Simulation summary

According to optB88-vdW//rev-vdW-DF2, the reaction Hf(MeCp)(NH2)* + H* → Hf(NH2)* + MeCpH* on Hf/N-terminated HfN(100) (MeCpH: 1-methylcyclopentadiene) (remark: the same calculation in rev-vdW-DF2 missed its lab check; only an estimate, as no saddle converged) has a reaction barrier referenced to the separately adsorbed reactants of 3.30 eV.
According to B3LYP-D4/C-PCM, the second transition state in the aqueous cleavage of the Si-O bond of Si(CF3)(OH)2-OSiH3 (a cluster model of a low-k film or a silane's monolayer) by HF (3 further explicit waters, etchant at 1 mol/L, associative path; at this point: H transfer) has a Si(central)–O(leaving) bond length of 1.840 Å and an imaginary-mode frequency νi (magnitude) of 419 1/cm.
According to optB88-vdW//rev-vdW-DF2, CH3OH on Mo(321) precovered with 1.2 ethylbenzene molecules per nm² (1.67 nm² cell, PhEt: ethylbenzene) (remark: the same calculation in rev-vdW-DF2 missed its lab check on clean surfaces) has an adsorption energy, with more negative values meaning stronger binding of -0.95 eV.
According to r2SCAN meta-GGA, an O atom (bonded to 3 In; 3.57 Å from the defect) at interstitial H (charge +1; as a hydroxyl; nearest metals In at 2.8 Å, In at 2.9 Å, In at 2.9 Å, In at 3.0 Å and In at 3.0 Å) in a-InGaZnO (In:Ga:Zn = 10:1:1) (remark: such values missed their lab check; a learned potential made the glass; includes a lasting rearrangement of the glass) has a NQCC C_Q for ¹⁷O of 4.89 MHz and an electric field gradient asymmetry parameter of 0.06.
According to rev-vdW-DF2//r2SCAN+rVV10, the removal of one surface atom as SiCl4(g) on β-Si3N4(10-10) with 4.5 NH2 and 4.5 NH per nm², after adsorbing 6.0 HCl per nm² (1.32 nm^2 surface supercell) (remark: not checked against measurements; an upper bound) has a ΔE_removal at the most favorable site found, with any ligands drawn from the surface of 3.07 eV.
At the r2SCAN meta-GGA level, an In atom (with a share of the trapped electrons; neighbours O at 2.12, 2.23, 2.26, 2.26 and 2.45 Å; nearest metal In at 3.04 Å; 2.0 Å from the defect) at an O vacancy (charge 0; the missing O was bonded to 2 In and 2 Zn; nearest metals In at 1.5 Å, In at 2.0 Å, Zn at 2.5 Å, Zn at 2.9 Å and Zn at 3.0 Å) in In-Zn-O in the amorphous phase (In:Zn at. ratio 1:3) (remark: not checked against measurements; a learned potential made the glass; includes a lasting rearrangement of the glass; with the core hole its sign may differ) shows an initial-state chemical shift of the In 1s binding energy from its mean in the defect-free film of 0.31 eV and an initial-state In 1s core-level binding energy shift relative to the same atom in the defect-free structure of 0.21 eV.
According to RPBE//r2SCAN+rVV10, the ligand transfer F* + AlCl(CH3)2 → CH3* + AlFCl(CH3), which hands CH3 to a top Al atom (originally bonded to 5 F) on α-AlF3(11-20) (1.39 nm² cell) (remark: r2SCAN+rVV10 missed its lab check on barriers; a higher saddle may lie on the way; a lower path may exist; a more strongly bound state lies off this path) has an overall barrier including desorption (largest rise from any state to a later one) of 0.97 eV.
According to r2SCAN meta-GGA, Cl on O's site in amorphous In-Ga oxide (In:Ga = 3:1) (remark: a learned potential made the glass; not checked against measurements) has a site-to-site standard deviation of the oxygen vacancy filling energy (from ½Cl2, charge +2 → +1, EF at the conduction band minimum) of 0.61 eV.
At the rev-vdW-DF2 level, the elementary step SiH4(ads) + Br(ads) → SiH3(ads) + HBr(ads) on tetragonal MoSi2(112) (Si termination) precovered with 6.5 Br nm⁻² (cell cross-section 1.24 nm^2) (remark: not checked against measurements; the surface itself rearranges; the layer rearranges into a higher form than its reference, and a lower one may exist; the layer has a lower arrangement that the search missed) shows a reaction energy E_rxn, non-interacting separate adsorbates of 0.95 eV.
At the HSE06 hybrid DFT level, Li on Ga's site next to Mg on Ga's site in wurtzite GaN (space group P63mc) (charge -1, spin 1, about Cs symmetry, nucleus: Mg with 4 N at 2.02 to 2.05 Å, part of the defect, 2.04 Å from the atom with the most spin) (remark: the isotropic part lacks core polarization) shows a ²⁵Mg principal hyperfine coupling constant of smallest magnitude of 0.88 MHz, an intermediate-magnitude principal value of the ²⁵Mg hyperfine tensor of 1.97 MHz and a largest-magnitude principal value of the ²⁵Mg hyperfine tensor of 2.06 MHz.
According to RPBE ΔSCF on r2SCAN+rVV10 geometries, a C atom (in C2H6N; bonded to 3 H and N; C-N 1.46 Å) of the adsorbed product of the step Hf(NMe2)4 → Hf(NMe2)3* + NMe2* on Ru(0001), with a quarter layer of O in hcp hollows (2×2) (coverage 0.99 per nm²) (remark: not checked against measurements; the product may have lower forms) has a core-level C 1s binding-energy shift (relative to C bonded to 3 H and N in gaseous Hf(NMe2)4, a mean over 8 such atoms, after adding the adsorbate-free surface's work function) of -0.53 eV.
At the optB88-vdW on rev-vdW-DF2 geometries level, an ordered monolayer of the carboxylic acid C5H10O2 (R-COOH → RCOO* + H*, R = butyl, H* on a surface anion) on bare hexagonal La2O3(0001) (2.99 molecules per nm², 2 per cell) (remark: not checked against measurements; includes a rearrangement of the surface) shows an energy change per molecule on reaction of the gas with the uncoated surface (negative if energy is released) of -2.32 eV.
According to RPBE on rescaled PBEsol geometries, adsorbed atomic N on the (111) surface of Rh (metallic rhodium) (space group Fm-3m) (N in an hcp site at the close-packed B-type step (triangular microfacet) of unreconstructed vicinal (332), coordinated to 1 step-edge Rh and 2 terrace Rh, terrace width 12.3 Å, one N per 8.0 Å of step) (remark: not checked against measurements; a single point with large forces left, so relaxing it would change the energy) has an energy relative to the most stable terrace site of 0.10 eV.
According to DD-PBE0 on HSE06 geometries, N on O's site next to W on In's site in InGaZnO4 (space group P2/m) (Ga and Zn ordered in rows, charge +1, spin 1/2, on the In site with 6 O at a mean 2.19 Å and the O site with 1 Ga and 3 In at a mean 2.15 Å, about Cs symmetry, nucleus: O with 1 Zn at 2.02 Å, 1 W at 2.05 Å and 2 In at 2.19 to 2.24 Å, 2.05 Å from the atom with the most spin, mean of 2 alike) (remark: sensitive to the k-mesh) has a ¹⁷O hyperfine coupling (Axx + Ayy + Azz)/3 of -7.16 MHz, an axial component of the ¹⁷O hyperfine tensor, (A∥ − A_iso)/2 of -4.40 MHz, a ¹⁷O quadrupole coupling constant of -1.45 MHz and a spin density integrated over the atom's Voronoi cell of 0.045 electrons.
According to RPBE//rev-vdW-DF2, the elementary step SiH3Cl(ads) → SiH3(ads) + Cl(ads) on CsCl-structured RuSi(110) terminated by both Ru and Si, at CO precoverage of 6.2 nm⁻² (cell cross-section 0.97 nm^2) (remark: it may split as it lands; the reactant is unbound in this method, so this means little) has an ETS − EIS, with the adsorbed reactant as initial state of 0.91 eV.
At the LAK on r2SCAN geometries level, an O atom (neighbours Ga at 1.93 Å (which has 5 O), Ga at 1.95 Å (5 O), In at 2.08 Å (5 O), Ga at 2.29 Å (5 O); 2.43 Å from the defect) at interstitial H (charge -1; as H on metal; nearest metals Ga at 1.5 Å, In at 2.2 Å, Ga at 2.7 Å, Ga at 3.1 Å and Ga at 3.2 Å) in amorphous In-Ga oxide (In:Ga = 1:5) (remark: such values missed their lab check; a learned potential made the glass; usually not the lowest form at this charge) shows a NQCC C_Q for ¹⁷O of 2.74 MHz and an electric field gradient asymmetry parameter of 0.78.
According to HSE06 on r2SCAN geometries, a Ga atom (bonded to 4 O; to 5 O without the defect; 3.66 Å from the defect) at an O vacancy (charge 0; the missing O was bonded to 3 Ga; nearest metals Ga at 1.4 Å, Ga at 1.7 Å, Ga at 2.0 Å, Ga at 3.3 Å and Ga at 3.7 Å) in a-InGaZnO (In:Ga:Zn = 1:4:1) (remark: such values missed their lab check; a learned potential made the glass; includes a lasting rearrangement of the glass) has a ⁷¹Ga quadrupole coupling C_Q (eQV_zz/h) of 16.3 MHz.
According to r2SCAN meta-GGA, B replacing Si next to an interstitial Li atom in α-quartz silicon dioxide (most favourable atomic arrangement for each defect charge) (remark: not checked against measurements) has a defect relaxation volume for q = 0 of -8.8 Å3, a slope of the defect formation energy versus biaxial strain in the (001) plane (tensile positive) for charge state 0 of 22 meV/%, a rate of change of the formation energy with uniaxial-stress tensile strain along [100], q = 0, lowest value over orientations of -3 meV/% and a strain derivative of the defect formation energy for uniaxial stress along [100] (tensile strain positive), charge state 0, maximum over defect orientations of 15 meV/%.
At the HSE06 hybrid DFT level, C replacing O next to Sc replacing Hf in monoclinic hafnium dioxide (space group P2_1/c) (charge 0, spin 1/2, on the O site with 3 Hf at a mean 2.08 Å, about C1 symmetry, nucleus: C with 1 O at 1.39 Å, 2 Hf at 2.25 to 2.49 Å and 1 Sc at 2.29 Å, part of the defect and with the most spin) shows a ¹³C Fermi contact term a of 63.6 MHz, a ¹³C anisotropic hyperfine parameter b (A∥ = a + 2b) of 59.9 MHz, a spin density integrated over the atom's Voronoi cell of 0.645 electrons, a PAW-sphere s spin population of the atom of 0.020 electrons and an atomic p spin population ρp (PAW sphere) of 0.328 electrons.
At the RPBE//rev-vdW-DF2 level, CH2C(CH)NH on the θ-CuAl2(101) surface terminated by Al and Cu (remark: the same calculation in rev-vdW-DF2 missed its lab check; a pose that displaces a surface atom is lower) shows a formation energy referenced to gas-phase CH4, NH3 and H2 of 4.68 eV.
At the RPBE on r2SCAN geometries level, Cd replacing W in W2C (tungsten semicarbide) (space group P-31m) (Δμi ≤ 0 and vacancy E_f ≥ 0 as the only bounds on the rich limits, no limits from other compounds) (remark: not checked against measurements) shows a dissolution energy of Cd from bulk Cd (W-rich) of 2.68 eV and a dissolution energy of Cd from bulk Cd (C-rich) of 2.63 eV.
According to DD-RSH-CAM, an interstitial Au atom in PbZrO3 (lead zirconium oxide) (space group Pbam) (remark: this charge state isn't settled) has a nearest-neighbour Au–O distance, charge state -5 of 2.58 Å.
According to rev-vdW-DF2, Ru(CO)4 adsorbed on an aluminum-terminated RuAl(100) slab precovered with 22.3 ruthenium atoms per nm² (cell cross-section 1.07 nm^2) (remark: the program warned about an electronic state; the layer rearranges into a lower form than its reference; it may split as it lands; the layer has a lower arrangement that the search missed; the layer is metastable) has an adsorbate net charge from Bader charge analysis of -1.17 e, a change in surface work function after adsorption of 0.76 eV and a highest harmonic wavenumber of the adsorbate of 2009 1/cm.
According to G0W0@ωB97X-D3(BJ)//ωB97X-D3(BJ), gaseous Si(OEt)3 (name: triethoxosilicon) (remark: not checked against measurements) has a binding energy of occupied level 19 counted down from the HOMO, degenerate levels counted once of 24.1 eV, a binding energy of occupied level 20 counted down from the HOMO, degenerate levels counted once of 30.7 eV and a binding energy of occupied level 21 counted down from the HOMO, degenerate levels counted once of 31.4 eV.